We ran r2SCAN+rVV10 on amorphous hafnium silicon oxide (Hf0.53Si0.47O2) (remark: a learned potential made the glass; this method failed its lab check; its conductivities tend to be low) and found that its Allen-Feldman thermal conductivity (100 K) is 0.327 W/(m K), its Allen-Feldman thermal conductivity (150 K) is 0.444 W/(m K), its Allen-Feldman thermal conductivity (200 K) is 0.529 W/(m K), its Allen-Feldman thermal conductivity (250 K) is 0.591 W/(m K), its Allen-Feldman thermal conductivity (400 K) is 0.702 W/(m K) and its Allen-Feldman thermal conductivity (500 K) is 0.741 W/(m K).
We ran r2SCAN+rVV10 on amorphous ZrLaOx (Zr:La = 53:47) (remark: a learned potential made the glass; this method failed its lab check; its conductivities tend to be low) and found that its Allen-Feldman thermal conductivity (600 K) is 0.902 W/(m K).
When amorphous HfYTiOx (Hf:Y:Ti = 74:15:11) is calculated with r2SCAN+rVV10 (remark: a learned potential made the glass; this method failed its lab check; its conductivities tend to be low), the Allen-Feldman thermal conductivity (600 K) is 1.01 W/(m K).
We ran r2SCAN+rVV10 on amorphous hafnium lanthanum oxide (La/(Hf+La) = 0.15) (remark: a learned potential made the glass; this method failed its lab check; its conductivities tend to be low) and found that its Allen-Feldman thermal conductivity (600 K) is 0.964 W/(m K).
When amorphous tantalum hafnium oxide (Hf/(Ta+Hf) = 0.05) is calculated with r2SCAN+rVV10 (remark: a learned potential made the glass; this method failed its lab check; its conductivities tend to be low), the Allen-Feldman thermal conductivity (600 K) is 0.799 W/(m K).
We ran r2SCAN+rVV10 on amorphous NbTaHfOx (Nb:Ta:Hf = 45:33:22) (remark: a learned potential made the glass; this method failed its lab check; its conductivities tend to be low) and found that its Allen-Feldman thermal conductivity (600 K) is 0.779 W/(m K).
When amorphous Sb25Ge7Se68 is calculated with r2SCAN+rVV10 (remark: a learned potential made the glass; this method failed its lab check; its conductivities tend to be low), the Allen-Feldman thermal conductivity (600 K) is 0.150 W/(m K).
When amorphous Si0.06B0.631C0.31:H (16 at.% H, 2.004 g/cc) is calculated with r2SCAN+rVV10 (remark: a learned potential made the glass; this method failed its lab check; its conductivities tend to be low), the Allen-Feldman thermal conductivity (100 K) is 0.381 W/(m K), the Allen-Feldman thermal conductivity (150 K) is 0.624 W/(m K), the Allen-Feldman thermal conductivity (200 K) is 0.828 W/(m K), the Allen-Feldman thermal conductivity (250 K) is 0.989 W/(m K), the Allen-Feldman thermal conductivity (400 K) is 1.28 W/(m K) and the Allen-Feldman thermal conductivity (500 K) is 1.38 W/(m K).
When amorphous Si0.693C0.307:H (25 at.% H, 2.187 g/cc) is calculated with r2SCAN+rVV10 (remark: a learned potential made the glass; this method failed its lab check; its conductivities tend to be low), the Allen-Feldman thermal conductivity (600 K) is 0.762 W/(m K).
We ran r2SCAN+rVV10 on amorphous In-Ga-Zn-O (cation ratio In:Ga:Zn = 46:27:27) (remark: a learned potential made the glass; this method failed its lab check; its conductivities tend to be low) and found that its Allen-Feldman thermal conductivity (600 K) is 0.890 W/(m K).
We ran r2SCAN+rVV10 on amorphous Hf-Ti-O (cation ratio Hf:Ti = 88:12) (remark: a learned potential made the glass; this method failed its lab check; its conductivities tend to be low) and found that its Allen-Feldman thermal conductivity (600 K) is 1.03 W/(m K).
When amorphous Ge–Sb–Te (19 at.% Ge, 49 at.% Sb and 32 at.% Te) is calculated with r2SCAN+rVV10 (remark: a learned potential made the glass; this method failed its lab check; its conductivities tend to be low), the Allen-Feldman thermal conductivity (600 K) is 0.166 W/(m K).
We ran r2SCAN+rVV10 on amorphous Sn60Ga31W9 oxide (remark: a learned potential made the glass; this method failed its lab check; its conductivities tend to be low) and found that its Allen-Feldman thermal conductivity (100 K) is 0.422 W/(m K), its Allen-Feldman thermal conductivity (150 K) is 0.569 W/(m K), its Allen-Feldman thermal conductivity (200 K) is 0.671 W/(m K), its Allen-Feldman thermal conductivity (250 K) is 0.743 W/(m K), its Allen-Feldman thermal conductivity (400 K) is 0.859 W/(m K) and its Allen-Feldman thermal conductivity (500 K) is 0.895 W/(m K).
We ran r2SCAN+rVV10 on amorphous Hf-La-O-N (cation ratio Hf:La = 70:30, N/(N+O) = 0.5) (remark: a learned potential made the glass; this method failed its lab check; its conductivities tend to be low) and found that its Allen-Feldman thermal conductivity (100 K) is 0.412 W/(m K), its Allen-Feldman thermal conductivity (150 K) is 0.543 W/(m K), its Allen-Feldman thermal conductivity (200 K) is 0.640 W/(m K), its Allen-Feldman thermal conductivity (250 K) is 0.709 W/(m K), its Allen-Feldman thermal conductivity (400 K) is 0.819 W/(m K) and its Allen-Feldman thermal conductivity (500 K) is 0.852 W/(m K).
When amorphous Si oxynitride with 25% N is calculated with r2SCAN+rVV10 (remark: a learned potential made the glass; the cells have voids; this method failed its lab check; its conductivities tend to be low), the Allen-Feldman thermal conductivity (100 K) is 0.419 W/(m K), the Allen-Feldman thermal conductivity (150 K) is 0.616 W/(m K), the Allen-Feldman thermal conductivity (200 K) is 0.759 W/(m K), the Allen-Feldman thermal conductivity (250 K) is 0.866 W/(m K), the Allen-Feldman thermal conductivity (400 K) is 1.06 W/(m K) and the Allen-Feldman thermal conductivity (500 K) is 1.13 W/(m K).
We ran r2SCAN+rVV10 on amorphous SiAlMgOx (Si:Al:Mg = 42:34:24) (remark: a learned potential made the glass; this method failed its lab check; its conductivities tend to be low) and found that its Allen-Feldman thermal conductivity (600 K) is 1.30 W/(m K).
When amorphous C83N9Si8 at 2.609 g/cm³ is calculated with r2SCAN+rVV10 (remark: a learned potential made the glass; this method failed its lab check; its conductivities tend to be low), the Allen-Feldman thermal conductivity (100 K) is 0.446 W/(m K), the Allen-Feldman thermal conductivity (150 K) is 0.794 W/(m K), the Allen-Feldman thermal conductivity (200 K) is 1.12 W/(m K), the Allen-Feldman thermal conductivity (250 K) is 1.41 W/(m K), the Allen-Feldman thermal conductivity (400 K) is 1.99 W/(m K) and the Allen-Feldman thermal conductivity (500 K) is 2.22 W/(m K).
We ran r2SCAN+rVV10 on amorphous Sb–S (33 at.% Sb and 67 at.% S) (remark: a learned potential made the glass; this method failed its lab check; its conductivities tend to be low) and found that its Allen-Feldman thermal conductivity (600 K) is 0.203 W/(m K).
When amorphous NbTiOx (Nb:Ti = 68:32) is calculated with r2SCAN+rVV10 (remark: a learned potential made the glass; this method failed its lab check; its conductivities tend to be low), the Allen-Feldman thermal conductivity (600 K) is 1.02 W/(m K).
When amorphous Al-Hf-O-N (cation ratio Al:Hf = 83:17, N/(N+O) = 0.28) is calculated with r2SCAN+rVV10 (remark: a learned potential made the glass; this method failed its lab check; its conductivities tend to be low), the Allen-Feldman thermal conductivity (600 K) is 1.44 W/(m K).
We ran r2SCAN+rVV10 on amorphous Y39Si33Al28 oxide (remark: a learned potential made the glass; this method failed its lab check; its conductivities tend to be low) and found that its Allen-Feldman thermal conductivity (100 K) is 0.424 W/(m K), its Allen-Feldman thermal conductivity (150 K) is 0.589 W/(m K), its Allen-Feldman thermal conductivity (200 K) is 0.703 W/(m K), its Allen-Feldman thermal conductivity (250 K) is 0.782 W/(m K), its Allen-Feldman thermal conductivity (400 K) is 0.914 W/(m K) and its Allen-Feldman thermal conductivity (500 K) is 0.958 W/(m K).
We ran r2SCAN+rVV10 on amorphous As–Sb–Te (35 at.% As, 12 at.% Sb and 53 at.% Te) (remark: a learned potential made the glass; this method failed its lab check; its conductivities tend to be low) and found that its Allen-Feldman thermal conductivity (100 K) is 0.129 W/(m K), its Allen-Feldman thermal conductivity (150 K) is 0.134 W/(m K), its Allen-Feldman thermal conductivity (200 K) is 0.136 W/(m K), its Allen-Feldman thermal conductivity (250 K) is 0.136 W/(m K), its Allen-Feldman thermal conductivity (400 K) is 0.137 W/(m K) and its Allen-Feldman thermal conductivity (500 K) is 0.138 W/(m K).
We ran r2SCAN+rVV10 on amorphous Ge–Se (29 at.% Ge and 71 at.% Se) (remark: a learned potential made the glass; this method failed its lab check; its conductivities tend to be low) and found that its Allen-Feldman thermal conductivity (100 K) is 0.124 W/(m K), its Allen-Feldman thermal conductivity (150 K) is 0.134 W/(m K), its Allen-Feldman thermal conductivity (200 K) is 0.138 W/(m K), its Allen-Feldman thermal conductivity (250 K) is 0.141 W/(m K), its Allen-Feldman thermal conductivity (400 K) is 0.144 W/(m K) and its Allen-Feldman thermal conductivity (500 K) is 0.145 W/(m K).
When melt-quenched amorphous 64HfO2–36ZrO2 (mol%) is calculated with r2SCAN+rVV10 (remark: a learned potential made the glass; this method failed its lab check; its conductivities tend to be low), the Allen-Feldman thermal conductivity (600 K) is 1.05 W/(m K).
We ran r2SCAN+rVV10 on amorphous Hf38Zr29La21Mg12 oxide (remark: a learned potential made the glass; this method failed its lab check; its conductivities tend to be low) and found that its Allen-Feldman thermal conductivity (100 K) is 0.406 W/(m K), its Allen-Feldman thermal conductivity (150 K) is 0.567 W/(m K), its Allen-Feldman thermal conductivity (200 K) is 0.684 W/(m K), its Allen-Feldman thermal conductivity (250 K) is 0.766 W/(m K), its Allen-Feldman thermal conductivity (400 K) is 0.892 W/(m K) and its Allen-Feldman thermal conductivity (500 K) is 0.930 W/(m K).
When amorphous In-Zn-Sn-O (cation ratio In:Zn:Sn = 39:36:25) is calculated with r2SCAN+rVV10 (remark: a learned potential made the glass; this method failed its lab check; its conductivities tend to be low), the Allen-Feldman thermal conductivity (100 K) is 0.456 W/(m K), the Allen-Feldman thermal conductivity (150 K) is 0.594 W/(m K), the Allen-Feldman thermal conductivity (200 K) is 0.689 W/(m K), the Allen-Feldman thermal conductivity (250 K) is 0.754 W/(m K), the Allen-Feldman thermal conductivity (400 K) is 0.854 W/(m K) and the Allen-Feldman thermal conductivity (500 K) is 0.883 W/(m K).
When amorphous Ge–Te–Se (11 at.% Ge, 71 at.% Te and 18 at.% Se) is calculated with r2SCAN+rVV10 (remark: a learned potential made the glass; this method failed its lab check; its conductivities tend to be low), the Allen-Feldman thermal conductivity (600 K) is 0.129 W/(m K).
We ran r2SCAN+rVV10 on amorphous ZrAlTiSiOx (Zr:Al:Ti:Si = 35:27:21:17) (remark: a learned potential made the glass; this method failed its lab check; its conductivities tend to be low) and found that its Allen-Feldman thermal conductivity (100 K) is 0.459 W/(m K), its Allen-Feldman thermal conductivity (150 K) is 0.668 W/(m K), its Allen-Feldman thermal conductivity (200 K) is 0.820 W/(m K), its Allen-Feldman thermal conductivity (250 K) is 0.930 W/(m K), its Allen-Feldman thermal conductivity (400 K) is 1.12 W/(m K) and its Allen-Feldman thermal conductivity (500 K) is 1.18 W/(m K).
We ran r2SCAN+rVV10 on amorphous Ge–Te–Se (13 at.% Ge, 36 at.% Te and 51 at.% Se) (remark: a learned potential made the glass; this method failed its lab check; its conductivities tend to be low) and found that its Allen-Feldman thermal conductivity (600 K) is 0.125 W/(m K).
When amorphous As29S71 is calculated with r2SCAN+rVV10 (remark: a learned potential made the glass; this method failed its lab check; its conductivities tend to be low), the Allen-Feldman thermal conductivity (100 K) is 0.149 W/(m K), the Allen-Feldman thermal conductivity (150 K) is 0.162 W/(m K), the Allen-Feldman thermal conductivity (200 K) is 0.169 W/(m K), the Allen-Feldman thermal conductivity (250 K) is 0.172 W/(m K), the Allen-Feldman thermal conductivity (400 K) is 0.176 W/(m K) and the Allen-Feldman thermal conductivity (500 K) is 0.177 W/(m K).
When amorphous Ge–As–Se (42 at.% Ge, 28 at.% As and 30 at.% Se) is calculated with r2SCAN+rVV10 (remark: a learned potential made the glass; this method failed its lab check; its conductivities tend to be low), the Allen-Feldman thermal conductivity (100 K) is 0.189 W/(m K), the Allen-Feldman thermal conductivity (150 K) is 0.204 W/(m K), the Allen-Feldman thermal conductivity (200 K) is 0.211 W/(m K), the Allen-Feldman thermal conductivity (250 K) is 0.214 W/(m K), the Allen-Feldman thermal conductivity (400 K) is 0.218 W/(m K) and the Allen-Feldman thermal conductivity (500 K) is 0.219 W/(m K).
We ran r2SCAN+rVV10 on amorphous GaS (atomic ratio Ga:S = 30:70) (remark: a learned potential made the glass; this method failed its lab check; its conductivities tend to be low) and found that its Allen-Feldman thermal conductivity (600 K) is 0.235 W/(m K).